DFT results

At the ωB97M-V//ωB97X-D3(BJ) level, gaseous IrH2Cl (name: chlorodihydridoiridium) shows a Ir 5d share of the orbital emptied by vertical ionization of 74 %, a Cl 3p share of the orbital emptied by vertical ionization of 25 % and a root-mean-square radius of the orbital emptied by vertical ionization of 1.5 Å.

At the LAK + Boltzmann transport with a constant mean free path level, K₂Cu₅Te₅ (Cmcm) (r2SCAN-relaxed structure, a < b < c) (remark: the same calculation in r2SCAN missed its lab check; without dispersion, so weakly bound layers or chains may lie too far apart; a component's sign depends on the scattering that is assumed; may not be converged; so anisotropic that a polycrystal's value can lie far from the mean; numerically unsure, as it hardly conducts in one direction) shows an ordinary weak-field Hall coefficient at 295 K (negative if electron-like) (field along a) of -385 ×10⁻¹⁰ m³/C, an ordinary weak-field Hall coefficient at 295 K (negative if electron-like) (field along b) of 26.2 ×10⁻¹⁰ m³/C, an ordinary weak-field Hall coefficient at 295 K (negative if electron-like) (field along c) of 2.22 ×10⁻¹⁰ m³/C and an ordinary weak-field Hall coefficient at 295 K (negative if electron-like) (averaged over directions) of -119 ×10⁻¹⁰ m³/C.

At the scalar-relativistic r2SCAN level, a pair of neutral F and Os atoms in vacuum (lowest electronic state found, classical scattering, repulsive part of the potential, F projectile on a stationary Os target, lab-frame energy) (remark: not checked against measurements) shows a nuclear stopping cross section (at 110 eV) of 53.5 eV Å², a nuclear stopping cross section (at 330 eV) of 100 eV Å², a nuclear stopping cross section (at 1100 eV) of 180 eV Å² and a nuclear stopping cross section (at 3300 eV) of 267 eV Å².

According to r2SCAN, Ni at the Σ3 (111) symmetric tilt boundary about [11̄0] in bcc W (interstitial site, solute coverage 5.75 atoms/nm²) has a shortest Ni-W distance of 2.33 Å, a Bader charge of the Ni solute of -0.69 e and an expansion normal to the boundary, relative to the clean one of 0.49 Å.

At the RPBE on rescaled rev-vdW-DF2 geometries level, inward diffusion of N at the ferromagnetic Co(0001) surface (N coverage 2.1 × 10¹⁴ cm⁻², on-surface → subsurface (to 2.15 Å depth), lowest-energy site for each) shows an overall barrier (without zero-point energy) of 1.52 eV.

At the ωB97M-V/SMD//B3LYP-D4 with no outer waters level, the aqueous conversion of [Fe(C3H2O4)(H2O)4] (octahedral, quintet, ligand bound by 2 carboxyl O) to [Fe(C3H2O4)(H2O)3] (trigonal bipyramidal, quintet, ligand bound by 2 carboxyl O) (balanced by liquid water; ligand, in any protonation state: malonate) (remark: not checked against measurements) shows a standard Gibbs energy change at 25 °C of 8.9 kJ/mol.

According to r2SCAN-D4//ωB97X-D3(BJ), the gas-phase reaction SiCl(CH3)3 + Si(NH2)4 → Si(CH3)3(NH2) + SiCl(NH2)3 (second reactant: a molecular model of an amino group; surface modeled: silicon nitride) (remark: not checked against measurements) has a transition-state enthalpy at 298 K (relative to the separated reactants, singlet path, step 1 of 2) of 73.4 kJ/mol.

At the rev-vdW-DF2//r2SCAN+rVV10 level, hydroxylated α-quartz SiO₂(0001) with 9.7 geminal silanols per nm², after adsorption of 2.8 HF per nm² (1.44 nm² surface cell) shows a shift of the vacuum level from the unmodified surface (against the potential deep in the slab) of -0.05 eV.

At the scalar-relativistic r2SCAN level, an isolated pair of neutral B and Ba atoms (lowest electronic state found) shows a highest occupied orbital energy (1 Å apart) of -3.68 eV, a highest occupied orbital energy (1.1 Å apart) of -3.53 eV, a highest occupied orbital energy (1.2 Å apart) of -3.43 eV, a highest occupied orbital energy (1.3 Å apart) of -3.32 eV, a highest occupied orbital energy (1.4 Å apart) of -3.79 eV and a highest occupied orbital energy (1.5 Å apart) of -3.68 eV.

At the DD-r2SCAN level, Te on the O site in monoclinic hafnium oxide (P2₁/c) (O site, CN = 4 (Hf), d_avg = 2.20 Å, M = 1 μB (q = +5), 0 μB (q = +4), metastable at q = +5) (remark: it has rearranged away from the named sites; one charge is never the lowest (negative U); an unsure charge correction; such values missed their lab check) shows a relaxation energy (charge +5, from the geometry of charge +4) of 0.95 eV, a Huang Rhys factor (charge +5, from the geometry of charge +4) of 33, an effective phonon energy (charge +5, along the +5/+4 configuration coordinate) of 23 meV, a relaxation energy (charge +4, from the geometry of charge +5) of 1.18 eV, a Huang Rhys factor (charge +4, from the geometry of charge +5) of 41 and an effective phonon energy (charge +4, along the +5/+4 configuration coordinate) of 24 meV.

According to HSE06 (partly with r2SCAN force constants) + T-matrix and Boltzmann transport, Sn on Al's site in wurtzite AlN (P63mc) (charge +1, no free-carrier scattering, 1e20 defects/cm³) (remark: the same calculation in r2SCAN missed its lab check on dopants that give free carriers; the defect's scattering is probably a little low) has a mean phonon-defect scattering rate from the force-constant change alone (2 THz) of 0.053 ns⁻¹, a mean phonon-defect scattering rate from the force-constant change alone (3 THz) of 0.36 ns⁻¹, a mean phonon-defect scattering rate from the force-constant change alone (4 THz) of 1.4 ns⁻¹, a mean phonon-defect scattering rate from the force-constant change alone (6 THz) of 13 ns⁻¹, a mean phonon-defect scattering rate from the force-constant change alone (8 THz) of 47 ns⁻¹ and a mean phonon-defect scattering rate from the force-constant change alone (12 THz) of 16 ns⁻¹.

According to rev-vdW-DF2, Al(C₂H₅)₂F adsorbate on RuAl(100), Al-terminated has a shortest bond from adsorbate Al to surface Al of 2.62 Å, a shortest bond from adsorbate Al to surface Ru of 2.64 Å, a shortest bond from adsorbate C to surface Al of 2.34 Å, a shortest bond from adsorbate F to surface Al of 1.85 Å, a longest Al-C bond length within the adsorbate of 2.11 Å and a longest C-C bond length within the adsorbate of 1.54 Å.

At the rev-vdW-DF2//r2SCAN+rVV10 level, the reaction C8H17S* → C8H17* + S* at a full inhibitor layer of 1-octanethiol (bound by OctSH → C8H17S* + ½ H2; 6.1 per nm²) on bare Cu(111) (1.48 nm² cell) (remark: r2SCAN+rVV10 missed its lab check on layers' densities and losses; the products may lie far above their lowest places) shows a reaction energy (to the adsorbed products) of 1.32 eV.

At the ωB97X-D3(BJ) level, gaseous TaHF2⁺ (doublet, cation of: difluorohydridotantalum) shows a Hirshfeld charge on the Ta atom of 1.25 e, a Hirshfeld charge on the H atom of -0.04 e, a Hirshfeld charge on each F atom of -0.10 e, a Hirshfeld spin population on the Ta atom of 0.98, a Hirshfeld spin population on the H atom of 0.00 and a Hirshfeld spin population on each F atom of 0.01.

According to PBE0-D3(BJ)//ωB97X-D3(BJ), gaseous GaCl2Br (name: bromodichlorogallium) (remark: not checked against measurements) has an adiabatic ionization energy of 10.68 eV, a vertical electron affinity of 0.66 eV, an adiabatic electron affinity of 1.98 eV and an anion vertical detachment energy of 3.20 eV.

According to r2SCAN, wurtzite GaN with Zn on 25% of the cation sites and Si on 25% of the cation sites (stress-free, one quasi-random Ga24Zn12Si12N48 cell, uniform polarization reversal through the layered hexagonal structure) (remark: the same calculation in r2SCAN+rVV10 missed its lab check; real films switch at far lower fields) has an intrinsic coercive field from the path's steepest slope (forward) of 43.7 MV/cm and an intrinsic coercive field from the path's steepest slope (backward) of 45.2 MV/cm.

At the optB88-vdW//r2SCAN+rVV10 level, the reaction C2H3O2* → C2H3O* + O* at a full inhibitor layer of acetic acid (bound by AcOH → C2H3O2* + ½ H2; 7.6 per nm²) on bare Ru(0001) (1.57 nm² cell) (remark: r2SCAN+rVV10 missed its lab check on layers' densities and losses; other bonds change too; the products may lie far above their lowest places) shows a reaction energy (to the adsorbed products) of 2.04 eV.

According to harmonic transition-state theory on RPBE//rev-vdW-DF2, the reaction NiCp(NO)* → Ni(cyclo[CCHCHCHCH])(NO)* + H* on Si-terminated NiSi2(111) (remark: the barrier may be too low, as DFT didn't follow the whole path) has a log10 of the forward rate constant in s⁻¹ (200 °C) of -0.6, a log10 of the forward rate constant in s⁻¹ (300 °C) of 1.7, a log10 of the forward rate constant in s⁻¹ (400 °C) of 3.4, a log10 of the backward rate constant in s⁻¹ (300 °C, per site at unit coverages) of 0.4 and a log10 of the reaction probability per collision from the gas (300 °C) of -14.2.

At the PBEsol level, the band of the bend of GeH bonded to Ge and two Si (2 modes per cell) at the reacting site after the step AsH3(g) → AsH2* + H* (at the two atoms of one dimer (bare Ge and bare Ge)) on Si(001)-2×1 with adsorbed H on all spectator sites (cell area 2.4 nm²) (remark: the product may have lower forms) shows a harmonic wavenumber (intensity-weighted mean) of 539 cm-1.

At the ωB97X-D3(BJ) level, the transition state of the gas-phase silylation Ru(Me-amd)2(CO)2 + SiH4 → Ru(Me-amd)(SiH3)(CO)2 + HMe-amd (singlet path; HMe-amd: N,N'-dimethylacetamidine, Me-amd: N,N'-dimethylacetamidinate) shows a magnitude of the imaginary frequency of 109 cm-1, a Ru-H distance (additional bond between the two reactants) of 1.68 Å, a Ru-H Mayer bond order (additional bond between the two reactants) of 0.40 and a total Hirshfeld charge on the first reactant's atoms of 0.04 e.

At the harmonic transition-state theory on RPBE//rev-vdW-DF2 level, the reaction AlH(Me-amd)* → Al(Me-amd)* + H* on Al-terminated θ-CuAl2(001) (Me-amd: N,N'-dimethylacetamidinate) shows a log10 of the forward rate constant in s⁻¹ (200 °C) of 10.0, a log10 of the forward rate constant in s⁻¹ (300 °C) of 10.7, a log10 of the forward rate constant in s⁻¹ (400 °C) of 11.2 and a log10 of the backward rate constant in s⁻¹ (300 °C, per site at unit coverages) of 13.1.

At the optB88-vdW//rev-vdW-DF2 level, the reaction Mo((CH3)3CN)(N(CH3)2)* → Mo((CH3)3CN)* + N(CH3)2* on Si-terminated Mo5Si3(110) (remark: the same calculation in rev-vdW-DF2 missed its lab check; a ligand is bound by another atom than usual; the barrier may be too low, as DFT didn't follow the whole path) shows an activation barrier from the adsorbed reactant of 0.87 eV.

At the a collision-limit estimate on CCSD(T)//PBE0-D3(BJ) level, the gas-phase reaction Fe(C4H6)(CO)3 → Fe(CO)3 + butadiene (C4H6: butadiene) (remark: not checked against measurements; a large T1 diagnostic) shows a log10 of an upper bound on the high-pressure rate constant in s⁻¹ (200 °C) of -13.4, a log10 of an upper bound on the high-pressure rate constant in s⁻¹ (300 °C) of -7.4 and a log10 of an upper bound on the high-pressure rate constant in s⁻¹ (400 °C) of -3.1.

According to r2SCAN + SOC, dhcp lanthanum (r2SCAN-optimized geometry) (remark: the structure isn't fully relaxed; the lattice has imaginary phonons at 295 K in one or more functionals) has a ballistic conductance per area (across the (0001) plane) of 0.601 ×10¹⁵ S/m², a ballistic conductance per area (across the (10-10) plane) of 0.549 ×10¹⁵ S/m², a ballistic conductance per area (across the (11-20) plane) of 0.551 ×10¹⁵ S/m² and a ballistic conductance per area (across the (10-11) plane) of 0.561 ×10¹⁵ S/m².